Computed values

formula & space group & functional & noncollinear (NCL) energy gain ΔE vs. the lowest collinear (CL) state [meV per magnetic atom] & stabilisation energy of non-collinear magnetic order at fixed crystal structure [meV per magnetic atom] & E(lowest coplanar or collinear) − E(noncoplanar) [meV per magnetic atom] & energy gain of the lowest magnetic state found (collinear or noncollinear) over the trial's own order [meV per magnetic atom] & net magnetic moment per magnetic atom with unconstrained spin directions [μB] & net magnetization after relaxing the spin orientations [T] \\
\hline
TcMn4OsZn2C & Pmmm & DFT-r2SCAN & 0.0 & 0.0 & 0.0 & 0.0 & 3.07 & 1.24 \\